{"formula": "alpha-bismuth tetratitanate", "xc": "r2SCAN shifted to the HSE06 gap", "refractive index extrapolated to infinite wavelength": 2.34, "electronic dielectric constant": 5.46, "RI at 589 nm": 2.43, "Δn (long-wavelength limit)": 0.088, "Δn at 589 nm": 0.110, "constringence": 20}